| Crystal | Space group | lab value | Functional | Result |
|---|---|---|---|---|
| Y3Rh | Pnma, orthorhombic | - | DFT-r2SCAN | ρ 5.63 g cm⁻³; signed distance to the hull of all other phases (positive above) -7 meV atom⁻¹; E_coh per atom 4.97 eV/atom; DOS(E_F) 0.91 per eV per atom |
| Pr2Ga | Pnma, orthorhombic | - | DFT-r2SCAN | ρ 6.72 g cm⁻³; signed distance to the hull of all other phases (positive above) 18 meV atom⁻¹; DOS(E_F) 0.88 per eV per atom |
| LiV4O10 | P1, triclinic | - | r2SCAN+U | ρ 2.93 g cm⁻³; signed distance to the hull of all other phases (positive above) 50 meV atom⁻¹ |
| CaVO2 | R-3m, rhombohedral | - | r2SCAN+U+rVV10 | ρ 4.45 g cm⁻³; signed distance to the hull of all other phases (positive above) 21 meV atom⁻¹ |
| In2GeSb2 | C2/m | - | r2SCAN+rVV10 | ρ 6.67 g cm⁻³; signed distance to the hull of all other phases (positive above) 278 meV atom⁻¹; E_coh per atom 2.87 eV/atom; DOS(E_F) 0.45 per eV per atom |
| FeCo5Ga2 | I4/mmm, tetragonal | - | DFT-r2SCAN | ρ 8.78 g cm⁻³; signed distance to the hull of all other phases (positive above) 40 meV atom⁻¹; E_coh per atom 4.38 eV/atom; DOS(E_F) 0.37 per eV per atom |
| ferroelectric KH2AsO4 | - | KH2AsO4 (I-42d): density 2.867 g/cm³ (specific gravity) | DFT-r2SCAN | ρ 2.86 g cm⁻³; signed distance to the hull of all other phases (positive above) -30 meV atom⁻¹; E_coh per atom 3.94 eV/atom |
| HfGaGe | Cmcm | - | DFT-r2SCAN | ρ 10.06 g cm⁻³; signed distance to the hull of all other phases (positive above) 19 meV atom⁻¹; E_coh per atom 4.85 eV/atom; DOS(E_F) 0.36 per eV per atom |
| Ta5Ga3 | I4/mcm, tetragonal | - | DFT-r2SCAN | ρ 13.95 g cm⁻³; signed distance to the hull of all other phases (positive above) 13 meV atom⁻¹; E_coh per atom 6.32 eV/atom; DOS(E_F) 0.54 per eV per atom |
| ThNb2C2 | C2/c | - | DFT-r2SCAN | ρ 9.27 g cm⁻³; signed distance to the hull of all other phases (positive above) 199 meV atom⁻¹; E_coh per atom 7.18 eV/atom; DOS(E_F) 0.45 per eV per atom |
| Ca2CuGe2 | C2/m, monoclinic | - | DFT-r2SCAN | ρ 4.53 g cm⁻³; signed distance to the hull of all other phases (positive above) 6 meV atom⁻¹; E_coh per atom 3.77 eV/atom; DOS(E_F) 0.31 per eV per atom |
| Ag2HgSiTe3Se | Cm | - | r2SCAN+rVV10 | ρ 6.42 g cm⁻³; signed distance to the hull of all other phases (positive above) 45 meV atom⁻¹; E_coh per atom 2.91 eV/atom |
| Sc2GeTe | R-3m, rhombohedral | - | r2SCAN+rVV10 | ρ 5.21 g cm⁻³; signed distance to the hull of all other phases (positive above) 20 meV atom⁻¹; E_coh per atom 4.95 eV/atom; DOS(E_F) 0.14 per eV per atom |
| ZnGa3Sb4 | I-42m | - | DFT-r2SCAN | ρ 5.55 g cm⁻³; signed distance to the hull of all other phases (positive above) 28 meV atom⁻¹; E_coh per atom 2.69 eV/atom; DOS(E_F) 0.30 per eV per atom |
| Co2Al | P-3m1, trigonal | - | DFT-r2SCAN | ρ 7.00 g cm⁻³; signed distance to the hull of all other phases (positive above) 36 meV atom⁻¹; E_coh per atom 4.67 eV/atom; DOS(E_F) 0.43 per eV per atom |
| Sm3FeAlS7 | P6_3, hexagonal | - | DFT-r2SCAN | ρ 4.92 g cm⁻³; signed distance to the hull of all other phases (positive above) 3 meV atom⁻¹ |